Compound; Symmetry; Case; Functional; Result; experiment
orthorhombic AuCe4Cu2Pd; Pmmm; -; GGA-PBE; "lattice constant a 4.124 angstrom; length of lattice vector b 6.450 angstrom; c lattice constant 6.485 angstrom; density 9.539 g/cc; mean nearest-neighbor separation 2.981 angstrom; minimum first-shell coordination distance d_min of Pd 3.122 angstrom"; -
Cd2Hg3Se2Te3; Imm2; -1.5% biaxial strain in the (001) plane; GGA-PBEsol; "lattice constant a 4.441 angstrom; length of lattice vector b 4.442 angstrom; c lattice constant 32.23 angstrom; density 7.144 g/cc; mean nearest-neighbor separation 2.718 angstrom; minimum first-shell coordination distance d_min of Se 2.657 angstrom"; -
monoclinic AlFeO6Sb2; C2/m; -; GGA-PBEsol; "lattice constant a 5.596 angstrom; length of lattice vector b 5.256 angstrom; c lattice constant 7.483 angstrom; density 6.373 g/cc; mean nearest-neighbor separation 1.923 angstrom; angle between the a and c axes of the conventional cell 90.13 deg"; -
tetragonal Ba3O5Ti; I4/mcm; -0.5% biaxial strain in the (110) plane; GGA-PBE; "lattice constant a 7.423 angstrom; c lattice constant 11.92 angstrom; density 5.460 g/cc; mean nearest-neighbor separation 2.239 angstrom; minimum first-shell coordination distance d_min of O 1.824 angstrom; longest O bond length in the first coordination shell 2.980 angstrom"; -
tetragonal Al8Fe4Y; I4/mmm; -; GGA-PBEsol; "lattice constant a 8.632 angstrom; c lattice constant 4.982 angstrom; density 4.725 g/cc; mean nearest-neighbor separation 2.566 angstrom"; a = 8.72, c = 5.04 Å (CeMn4Al8 type (ordered ThMn12), X-ray diffraction)
tetragonal CoF6Pd2; P42/mnm; -; PBE+U; "lattice constant a 4.950 angstrom; c lattice constant 10.07 angstrom"; -
orthorhombic AlAs2Ga2Sb; Imm2; -1.5% uniaxial strain along [100]; r²SCAN; "lattice constant a 4.066 angstrom; length of lattice vector b 4.133 angstrom; c lattice constant 17.60 angstrom; density 4.920 g/cc; mean nearest-neighbor separation 2.492 angstrom; minimum first-shell coordination distance d_min of Ga 2.468 angstrom"; -
rock-salt TiN; Fm-3m; -; GGA-PBEsol; "lattice constant a 4.210 angstrom; density 5.506 g/cc; mean nearest-neighbor separation 2.105 angstrom; minimum first-shell coordination distance d_min of N 2.105 angstrom; longest N bond length in the first coordination shell 2.105 angstrom"; a = 4.23 Å, density 5.4 g/cm³ (cubic, 293 K)